First-principles data

At the r²SCAN level, CoRu in No. 51 shows a mean on site force constant (Co) of 155 N/m and a mean on site force constant (Ru) of 216 N/m.

At the r²SCAN level, Ba4AgSb3O12 in No. 229 shows a mean on site force constant (Ag) of 120 N/m, a mean on site force constant (Ba) of 90 N/m, a mean on site force constant (Sb) of 519 N/m and a mean on site force constant (O) of 159 N/m.

At the r²SCAN level, SrTiSi2O7 in No. 63 shows a mean on site force constant (Sr) of 88 N/m, a mean on site force constant (Ti) of 509 N/m, a mean on site force constant (Si) of 774 N/m and a mean on site force constant (O) of 326 N/m.

According to r²SCAN, Ba2Cu2HfS5 in No. 12 has a mean on site force constant (Ba) of 74 N/m, a mean on site force constant (Cu) of 67 N/m, a mean on site force constant (Hf) of 130 N/m and a mean on site force constant (S) of 115 N/m.

At the r²SCAN level, CsTlO2 in No. 166 shows a mean on site force constant (Cs) of 65 N/m, a mean on site force constant (Tl) of 154 N/m and a mean on site force constant (O) of 90 N/m.

According to r²SCAN, CuMnSnS4 in Imma has a mean on site force constant (Cu) of 65 N/m, a mean on site force constant (Mn) of 117 N/m, a mean on site force constant (Sn) of 165 N/m and a mean on site force constant (S) of 122 N/m.

At the r²SCAN level, Ba5(BO3)3(CN) in No. 20 shows a mean on site force constant (Ba) of 106 N/m, a mean on site force constant (B) of 592 N/m, a mean on site force constant (C) of 597 N/m, a mean on site force constant (O) of 267 N/m and a mean on site force constant (N) of 588 N/m.

At the r²SCAN level, Ca3AlN3 in P21/c shows a mean on site force constant (Ca) of 130 N/m, a mean on site force constant (Al) of 334 N/m and a mean on site force constant (N) of 181 N/m.

At the r2SCAN+rVV10 level, Ba2GaSnAs in No. 11 shows a mean on site force constant (Ba) of 57 N/m, a mean on site force constant (Ga) of 99 N/m, a mean on site force constant (Sn) of 70 N/m and a mean on site force constant (As) of 100 N/m.

According to r2SCAN+rVV10, ReBr3 in No. 166 has a mean on site force constant (Re) of 418 N/m and a mean on site force constant (Br) of 105 N/m.

At the r2SCAN+rVV10 level, Mg2P2Se6 in No. 148 shows a mean on site force constant (Mg) of 72 N/m, a mean on site force constant (P) of 307 N/m and a mean on site force constant (Se) of 126 N/m.

According to r²SCAN, CaLa2S4 in No. 122 has a mean on site force constant (Ca) of 65 N/m, a mean on site force constant (La) of 120 N/m and a mean on site force constant (S) of 89 N/m.

According to r²SCAN, sillimanite-type LiZn(SO4)F has a mean on site force constant (Li) of 47 N/m, a mean on site force constant (Zn) of 164 N/m, a mean on site force constant (S) of 1255 N/m, a mean on site force constant (O) of 374 N/m and a mean on site force constant (F) of 102 N/m.

At the r²SCAN level, orthorhombic SrHfO3 in No. 62 shows a mean on site force constant (Sr) of 106 N/m, a mean on site force constant (Hf) of 380 N/m and a mean on site force constant (O) of 181 N/m.

At the r²SCAN level, CuP2O6 in C2/c shows a mean on site force constant (Cu) of 211 N/m, a mean on site force constant (P) of 1021 N/m and a mean on site force constant (O) of 397 N/m.

At the r²SCAN level, NdSbO4 in P21/c shows a mean on site force constant (Nd) of 221 N/m, a mean on site force constant (Sb) of 553 N/m and a mean on site force constant (O) of 214 N/m.

At the r2SCAN+rVV10 level, MnGaSe3 in No. 36 shows a mean on site force constant (Mn) of 112 N/m, a mean on site force constant (Ga) of 153 N/m and a mean on site force constant (Se) of 110 N/m.

At the r2SCAN+U level, BaCrAsO6 in No. 149 shows a mean on site force constant (Ba) of 82 N/m, a mean on site force constant (Cr) of 511 N/m, a mean on site force constant (As) of 511 N/m and a mean on site force constant (O) of 239 N/m.

At the r²SCAN level, Bi2ZnO6 in P-31m shows a mean on site force constant (Bi) of 434 N/m, a mean on site force constant (Zn) of 66 N/m and a mean on site force constant (O) of 173 N/m.

At the r²SCAN level, Ag2VO2(AsO4) in P-1 shows a mean on site force constant (Ag) of 67 N/m, a mean on site force constant (V) of 576 N/m, a mean on site force constant (As) of 735 N/m and a mean on site force constant (O) of 251 N/m.

According to r²SCAN, Gd3BiO7 in No. 63 has a mean on site force constant (Gd) of 191 N/m, a mean on site force constant (Bi) of 500 N/m and a mean on site force constant (O) of 165 N/m.

At the r2SCAN+rVV10 level, TcC3O3Cl in No. 217 shows a mean on site force constant (Tc) of 592 N/m, a mean on site force constant (C) of 738 N/m, a mean on site force constant (O) of 590 N/m and a mean on site force constant (Cl) of 101 N/m.

At the r²SCAN level, Ta3AlC2 MAX phase shows a mean on site force constant (Ta) of 311 N/m, a mean on site force constant (Al) of 116 N/m and a mean on site force constant (C) of 299 N/m.

According to r2SCAN+U, CaV(BO3)2 in No. 2 has a mean on site force constant (Ca) of 114 N/m, a mean on site force constant (V) of 386 N/m, a mean on site force constant (B) of 591 N/m and a mean on site force constant (O) of 324 N/m.